Simulation summary

Within rev-vdW-DF2, the fragmentation of surface-bound Ni(cyclo[CCHCHCHCH])(CH2CHCH2) into Ni(CH2CHCH2) and cyclo[CCHCHCHCH] adsorbates on aluminum-terminated Ni2Al3(10-11) is found to have a Ni-C distance in the transition state (breaking bond) of 3.25 Å, a magnitude of the transition state's imaginary frequency (rigid slab) of 65 cm-1, a net Bader charge on the adsorbate in the transition state of -3.66 e and a zero-point correction to the forward barrier of -0.06 eV.

Within rev-vdW-DF2, the reaction Ni(CH2CHCH2)(Cp)* → Ni(CH2CHCH2)* + (Cp)* on Si-terminated NiSi2(111) precovered with 5.2 I per nm² (1.15 nm² cell) (remark: DFT didn't follow the whole path) is found to have a Ni-C distance in the transition state (breaking bond) of 2.00 Å, a magnitude of the transition state's imaginary frequency (rigid slab) of 67 cm-1, a net Bader charge on the adsorbate in the transition state of -0.41 e and a zero-point correction to the forward barrier of -0.05 eV.